Simulation summary

formula  case  functional  remark  log10 of the rate coefficient in 1/s at 200 °C  log10 of the rate coefficient in 1/s at 300 °C  log10 of the rate coefficient in 1/s at 400 °C
F diffusion into the Si-terminated hexagonal MoSi₂(101̄1) surface  9.8 at./nm² of adsorbed F (7 per simulation cell), weakest-bound atom migrating from the shallower (≤ 2.15 Å) to the deeper (2.15–4.3 Å) subsurface region, most stable site in each, others as surface spectators  rev-vdW-DF2 + harmonic transition-state theory  not checked against measurements; a whole plane shifted sideways, so it may depend on the slab's size  1.5  3.5  4.9
F in-diffusion at θ-CuAl₂(001) (Al termination)  9.6 at./nm² of adsorbed F (7 per simulation cell), weakest-bound atom migrating from the shallower (≤ 2.15 Å) to the deeper (2.15–5 Å) subsurface region, most stable site in each, others as surface spectators  rev-vdW-DF2 + harmonic transition-state theory  not checked against measurements; the layer reconstructs the surface, and other reconstructions may be lower; a whole plane shifted sideways, so it may depend on the slab's size; metastable, as a structure with a displaced host atom lies lower; a lower minimum on the outer side makes the barrier from there higher; the saddle leads to a state with a displaced host atom  6.8  7.9  8.6
outward diffusion of H at the Al/Ru-terminated RuAl(110) surface  1.3 H atoms/nm², from its most stable site 2.15 to 4.3 Å deep to that up to 2.15 Å deep, no tunneling  RPBE + harmonic transition-state theory on rescaled rev-vdW-DF2 geometries and vibrations  not checked against measurements  11.3  11.6  11.9
inward hopping of P at the Ru (101̄1) facet  P coverage 1.5 nm⁻², inward, lowest-energy surface site → lowest-energy site at 2.15–4.3 Å depth  r2SCAN+rVV10 + harmonic transition-state theory on rescaled rev-vdW-DF2 geometries and vibrations  not checked against measurements; the saddle leads to a state with a displaced host atom  -52.1  -40.8  -32.9